DFT results

When FrPuF₆ (francium plutonium fluoride) (R-3) is calculated with r2SCAN, the electron DOS mass m_de is 34 m₀, the N_c at room temperature is 5e+21 cm^-3, the separation between the lowest conduction band and the next one of the same spin is 0.71 eV, the energy of the opposite-spin conduction band minimum above the CBM is 0.33 eV, the m_dh* is 40 m₀ and the 300 K effective density of valence-band states N_V is 6.4e+21 cm^-3. When Sr4SnSe5 (I4) is calculated with r²SCAN+rVV10, the electron DOS mass m_de is 1.2 m₀, the N_c at room temperature is 3.4e+19 cm^-3, the ΔE to next CB is 0.46 eV, the effective mass of a hole (m*_h) is 0.57 m₀, the m_dh* is 3.4 m₀ and the 300 K effective density of valence-band states N_V is 1.5e+20 cm^-3.